{"formula": "orthorhombic AgTe", "sg": "Pnma", "xc": "r2SCAN+rVV10 shifted to the HSE06 gap", "RI (long-wavelength limit)": 4.27, "ion-clamped dielectric constant": 18.2, "refractive index at a wavelength of 589 nm": 4.14, "Δn(λ → ∞)": 1.260, "birefringence at 589 nm": 0.336, "direct-transition absorption onset at α = 1 × 10⁴ cm⁻¹ [eV]": 0.95}
{"formula": "hexagonal Ti2At3Cl3", "sg": "P-62m", "xc": "r2SCAN+rVV10 shifted to the HSE06 gap", "RI (long-wavelength limit)": 2.22, "ion-clamped dielectric constant": 4.92, "refractive index at a wavelength of 589 nm": 2.42, "Δn(λ → ∞)": 0.176, "birefringence at 589 nm": 0.234, "direct-transition absorption onset at α = 1 × 10⁴ cm⁻¹ [eV]": 2.26}
{"formula": "orthorhombic NH4PH2S2", "sg": "Cmme", "xc": "r2SCAN+rVV10 shifted to the HSE06 gap", "RI (long-wavelength limit)": 1.93, "ion-clamped dielectric constant": 3.74, "refractive index at a wavelength of 589 nm": 1.99, "Δn(λ → ∞)": 0.378, "birefringence at 589 nm": 0.434, "Abbe number": 22}
{"formula": "tetragonal Cs3RuOF5", "sg": "I4mm", "xc": "r2SCAN shifted to the HSE06 gap", "RI (long-wavelength limit)": 1.61, "ion-clamped dielectric constant": 2.58, "refractive index at a wavelength of 589 nm": 1.62, "Δn(λ → ∞)": 0.117, "birefringence at 589 nm": 0.131, "Abbe number": 45}
{"formula": "triclinic C32H30N6O6V2", "sg": "P-1", "xc": "r2SCAN+rVV10 shifted to the HSE06 gap", "RI (long-wavelength limit)": 1.86, "ion-clamped dielectric constant": 3.45, "refractive index at a wavelength of 589 nm": 1.93, "Δn(λ → ∞)": 0.261, "birefringence at 589 nm": 0.310, "Abbe number": 13}
{"formula": "monoclinic MgZrSe3", "sg": "P21/m", "xc": "r2SCAN+rVV10 shifted to the HSE06 gap", "RI (long-wavelength limit)": 2.99, "ion-clamped dielectric constant": 8.92, "refractive index at a wavelength of 589 nm": 3.58, "Δn(λ → ∞)": 0.326, "birefringence at 589 nm": 0.729, "direct-transition absorption onset at α = 1 × 10⁴ cm⁻¹ [eV]": 1.55}
{"formula": "monoclinic C4H12CuN10O8", "sg": "P21/c", "xc": "r2SCAN+rVV10 shifted to the HSE06 gap", "RI (long-wavelength limit)": 1.84, "ion-clamped dielectric constant": 3.40, "refractive index at a wavelength of 589 nm": 1.93, "Δn(λ → ∞)": 0.340, "birefringence at 589 nm": 0.434, "Abbe number": 11}
{"formula": "AgNbO3", "sg": "Cmcm", "xc": "r2SCAN shifted to the HSE06 gap", "RI (long-wavelength limit)": 2.49, "ion-clamped dielectric constant": 6.20, "refractive index at a wavelength of 589 nm": 2.69, "Δn(λ → ∞)": 0.009, "birefringence at 589 nm": 0.040, "direct-transition absorption onset at α = 1 × 10⁴ cm⁻¹ [eV]": 2.47}
{"formula": "monoclinic Na2Y3AgSe6", "sg": "C2/m", "xc": "r2SCAN+rVV10 shifted to the HSE06 gap", "RI (long-wavelength limit)": 2.46, "ion-clamped dielectric constant": 6.04, "refractive index at a wavelength of 589 nm": 2.63, "Δn(λ → ∞)": 0.092, "birefringence at 589 nm": 0.125, "Abbe number": 11}
{"formula": "monoclinic Rb2TcCl4F2", "sg": "C2/m", "xc": "r2SCAN+rVV10 shifted to the HSE06 gap", "RI (long-wavelength limit)": 1.79, "ion-clamped dielectric constant": 3.19, "refractive index at a wavelength of 589 nm": 1.83, "Δn(λ → ∞)": 0.180, "birefringence at 589 nm": 0.214, "Abbe number": 23}
{"formula": "trigonal KBiCdBr6", "sg": "P-31c", "xc": "r2SCAN+rVV10 shifted to the HSE06 gap", "RI (long-wavelength limit)": 1.99, "ion-clamped dielectric constant": 3.96, "refractive index at a wavelength of 589 nm": 2.07, "Δn(λ → ∞)": 0.033, "birefringence at 589 nm": 0.040, "Abbe number": 17}
{"formula": "monoclinic TlNiFe2Cl8", "sg": "Cm", "xc": "r2SCAN+U+rVV10 shifted to the HSE06 gap", "RI (long-wavelength limit)": 1.95, "ion-clamped dielectric constant": 3.78, "refractive index at a wavelength of 589 nm": 2.01, "Δn(λ → ∞)": 0.063, "birefringence at 589 nm": 0.051, "direct-transition absorption onset at α = 1 × 10⁴ cm⁻¹ [eV]": 1.66}
{"formula": "tetragonal CsBaNpO4", "sg": "I4mm", "xc": "r2SCAN shifted to the HSE06 gap", "RI (long-wavelength limit)": 1.91, "ion-clamped dielectric constant": 3.66, "refractive index at a wavelength of 589 nm": 1.95, "Δn(λ → ∞)": 0.096, "birefringence at 589 nm": 0.090, "Abbe number": 29}
{"formula": "orthorhombic Ba3PdBi2", "sg": "Pnma", "xc": "r2SCAN+rVV10 shifted to the HSE06 gap", "RI (long-wavelength limit)": 3.55, "ion-clamped dielectric constant": 12.6, "refractive index at a wavelength of 589 nm": 4.04, "Δn(λ → ∞)": 0.241, "birefringence at 589 nm": 0.673, "direct-transition absorption onset at α = 1 × 10⁴ cm⁻¹ [eV]": 0.74}
{"formula": "monoclinic AgScCl4", "sg": "C2/m", "xc": "r2SCAN+rVV10 shifted to the HSE06 gap", "RI (long-wavelength limit)": 1.90, "ion-clamped dielectric constant": 3.60, "refractive index at a wavelength of 589 nm": 1.95, "Δn(λ → ∞)": 0.136, "birefringence at 589 nm": 0.174, "Abbe number": 22}
{"formula": "monoclinic CuCrZrS4", "sg": "P2/m", "xc": "r2SCAN shifted to the HSE06 gap", "RI (long-wavelength limit)": 3.59, "ion-clamped dielectric constant": 12.9, "refractive index at a wavelength of 589 nm": 3.95, "Δn(λ → ∞)": 0.773, "birefringence at 589 nm": 1.008, "direct-transition absorption onset at α = 1 × 10⁴ cm⁻¹ [eV]": 0.77}
{"formula": "trigonal Gd2H2IBr3", "sg": "P3m1", "xc": "r2SCAN+rVV10 shifted to the HSE06 gap", "RI (long-wavelength limit)": 2.09, "ion-clamped dielectric constant": 4.37, "refractive index at a wavelength of 589 nm": 2.15, "Δn(λ → ∞)": 0.055, "birefringence at 589 nm": 0.065, "Abbe number": 27}
{"formula": "Nd3Si2S8I", "sg": "C2/c", "xc": "r2SCAN shifted to the HSE06 gap", "RI (long-wavelength limit)": 2.42, "ion-clamped dielectric constant": 5.85, "refractive index at a wavelength of 589 nm": 2.54, "Δn(λ → ∞)": 0.017, "birefringence at 589 nm": 0.022, "Abbe number": 16}
{"formula": "monoclinic La2NiInO6", "sg": "P21/c", "xc": "r2SCAN+U shifted to the HSE06 gap", "RI (long-wavelength limit)": 2.32, "ion-clamped dielectric constant": 5.37, "refractive index at a wavelength of 589 nm": 2.64, "Δn(λ → ∞)": 0.266, "birefringence at 589 nm": 0.456, "direct-transition absorption onset at α = 1 × 10⁴ cm⁻¹ [eV]": 2.20}
{"formula": "Cs2Sc2TiSe6", "sg": "C2/m", "xc": "r2SCAN+rVV10 shifted to the HSE06 gap", "RI (long-wavelength limit)": 2.62, "ion-clamped dielectric constant": 6.87, "refractive index at a wavelength of 589 nm": 2.93, "Δn(λ → ∞)": 0.346, "birefringence at 589 nm": 0.408, "direct-transition absorption onset at α = 1 × 10⁴ cm⁻¹ [eV]": 1.77}
{"formula": "monoclinic YBi2S4Cl", "sg": "C2/m", "xc": "r2SCAN+rVV10 shifted to the HSE06 gap", "RI (long-wavelength limit)": 2.85, "ion-clamped dielectric constant": 8.10, "refractive index at a wavelength of 589 nm": 3.10, "Δn(λ → ∞)": 0.139, "birefringence at 589 nm": 0.174, "direct-transition absorption onset at α = 1 × 10⁴ cm⁻¹ [eV]": 2.94}
{"formula": "monoclinic YTiBO5", "sg": "C2/c", "xc": "r2SCAN shifted to the HSE06 gap", "RI (long-wavelength limit)": 2.09, "ion-clamped dielectric constant": 4.35, "refractive index at a wavelength of 589 nm": 2.14, "Δn(λ → ∞)": 0.060, "birefringence at 589 nm": 0.064, "Abbe number": 27}
{"formula": "triclinic C8H34Co4N4O18P6", "sg": "P-1", "xc": "r2SCAN+rVV10 shifted to the HSE06 gap", "RI (long-wavelength limit)": 1.54, "ion-clamped dielectric constant": 2.38, "refractive index at a wavelength of 589 nm": 1.55, "Δn(λ → ∞)": 0.010, "birefringence at 589 nm": 0.010, "Abbe number": 77}
{"formula": "Mg6Bi2PN", "sg": "Fm-3m", "xc": "r2SCAN shifted to the HSE06 gap", "RI (long-wavelength limit)": 3.83, "ion-clamped dielectric constant": 14.6, "refractive index at a wavelength of 589 nm": 4.77, "direct-transition absorption onset at α = 1 × 10⁴ cm⁻¹ [eV]": 1.03, "computed absorption threshold measured from the band-gap energy [eV]": 0.06, "direct-transition absorption onset at α = 10 × 10⁴ cm⁻¹ [eV]": 1.77}
{"formula": "Th2NpN5", "sg": "C2/c", "xc": "r2SCAN shifted to the HSE06 gap", "RI (long-wavelength limit)": 2.96, "ion-clamped dielectric constant": 8.75, "refractive index at a wavelength of 589 nm": 3.36, "Δn(λ → ∞)": 0.150, "birefringence at 589 nm": 0.064, "direct-transition absorption onset at α = 1 × 10⁴ cm⁻¹ [eV]": 1.92}
{"formula": "orthorhombic Cu2SiTe3", "sg": "Fdd2", "xc": "r2SCAN+rVV10 shifted to the HSE06 gap", "RI (long-wavelength limit)": 3.55, "ion-clamped dielectric constant": 12.6, "refractive index at a wavelength of 589 nm": 3.45, "Δn(λ → ∞)": 0.094, "birefringence at 589 nm": 0.272, "direct-transition absorption onset at α = 1 × 10⁴ cm⁻¹ [eV]": 0.95}
{"formula": "trigonal SrZnVF6", "sg": "P312", "xc": "r2SCAN+U shifted to the HSE06 gap", "RI (long-wavelength limit)": 1.47, "ion-clamped dielectric constant": 2.18, "refractive index at a wavelength of 589 nm": 1.48, "Δn(λ → ∞)": 0.007, "birefringence at 589 nm": 0.007, "Abbe number": 71}
{"formula": "La3ScS6", "sg": "Pnnm", "xc": "r2SCAN shifted to the HSE06 gap", "RI (long-wavelength limit)": 2.62, "ion-clamped dielectric constant": 6.89, "refractive index at a wavelength of 589 nm": 2.86, "Δn(λ → ∞)": 0.022, "birefringence at 589 nm": 0.045, "direct-transition absorption onset at α = 1 × 10⁴ cm⁻¹ [eV]": 2.11}
{"formula": "triclinic FeS6F2", "sg": "P-1", "xc": "r2SCAN+rVV10 shifted to the HSE06 gap", "RI (long-wavelength limit)": 2.29, "ion-clamped dielectric constant": 5.27, "refractive index at a wavelength of 589 nm": 2.45, "Δn(λ → ∞)": 0.581, "birefringence at 589 nm": 0.777, "direct-transition absorption onset at α = 1 × 10⁴ cm⁻¹ [eV]": 2.51}
{"formula": "orthorhombic CrVW2O8", "sg": "Cmmm", "xc": "r2SCAN+U shifted to the HSE06 gap", "RI (long-wavelength limit)": 2.50, "ion-clamped dielectric constant": 6.27, "refractive index at a wavelength of 589 nm": 2.90, "Δn(λ → ∞)": 0.317, "birefringence at 589 nm": 0.761, "direct-transition absorption onset at α = 1 × 10⁴ cm⁻¹ [eV]": 1.96}
{"formula": "CsPN2", "sg": "C2/c", "xc": "r2SCAN shifted to the HSE06 gap", "RI (long-wavelength limit)": 1.80, "ion-clamped dielectric constant": 3.23, "refractive index at a wavelength of 589 nm": 1.82, "Δn(λ → ∞)": 0.100, "birefringence at 589 nm": 0.103, "Abbe number": 45}
{"formula": "trigonal CsNpSeS", "sg": "P-3m1", "xc": "r2SCAN+rVV10 shifted to the HSE06 gap", "RI (long-wavelength limit)": 2.51, "ion-clamped dielectric constant": 6.30, "refractive index at a wavelength of 589 nm": 2.65, "Δn(λ → ∞)": 0.450, "birefringence at 589 nm": 0.468, "direct-transition absorption onset at α = 1 × 10⁴ cm⁻¹ [eV]": 1.43}